Computed values

* ScTi₂FeO₆ (R3, #146): SevenNet-l3i5 (machine-learned potential) volume 11.0 Å³ per atom
* Pd4In3Sn3 (P2/m): r2SCAN+D3(BJ) density of states within about 0.4 eV of the Fermi level 0.359 states/eV per atom
* Mn₄SSe₂Te (Pmm2, #25), at 2 GPa: PBEsol net moment 2.30 μB per atom
* CdSn₂ZnO₄ (Imm2, #44): rev-vdW-DF2 energy of formation -1.21 eV per atom
* In5AlP6 (Pm), +1.5% biaxial strain in the (010) plane: PBE0-1/3 theoretical smallest direct gap 2.637 eV
* LuAuSi (P-6m2), +2.25% uniaxial strain along [0001], other dimensions held: r²SCAN theoretical band gap 0.00 eV
* HfPtNi₄ (F-43m, #216), +1.12% shear strain between [001] and [110]: vdW-DF2 density of states within about 0.2 eV of the Fermi level 0.978 states/eV per atom
* FeRu5Sn6 (C2/m): r²SCAN density of states within about 0.4 eV of the Fermi level 0.599 states/eV per atom, spin polarisation near the Fermi level -29.93 %, shear modulus (Hill average) 62.81 GPa, Young's modulus (Hill average) 164.6 GPa, largest spin moment on one atom 2.997 μB, Poisson's ratio (Hill average) 0.310
* C₇H₄BrNSe (P2₁, #4): HSE06+D3 density 2.283 g/cm³, mean distance to the nearest neighbour 1.265 Å, lattice constant a 4.100 Å, lattice constant b 9.667 Å, lattice constant c 9.682 Å, β of the conventional cell 98.31 °
* TaRh2 (Immm): HSE06 volume 15.1 Å³ per atom
* YPt₂Sn₂ (I4/mmm, #139): LDA density of states within about 0.2 eV of the Fermi level 0.527 states/eV per atom
* Co₃CuAl₃ (R3m, #160): r²SCAN net moment 0.61 μB per atom
* SbAs₃Se₆ (P2₁/m, #11): HSE06+D3 volume 25.4 Å³ per atom
* C₁₃H₁₀N₄Te₅ (C2, #5): r2SCAN+D3(BJ) (remark: doubtful) mean electron mass 3.79 electron masses
* Cu₂CrGaO₄ (P-3m1, #164), spins parallel: LDA largest spin moment on one atom 2.644 μB
* MnVRh10 (Imm2): SevenNet-0 (machine-learned potential) (remark: not the ground state) volume 14.0 Å³ per atom